Simulation summary

| Compound | Symmetry | System | Theory | Lowest zone-center optical phonon frequency (negative if imaginary) [cm-1] |
|---|---|---|---|---|
| Se | P3_121, No. 152 | [11-20], [0001] shear strain component = +2.25% | r2SCAN+D3(BJ) | 106.9 |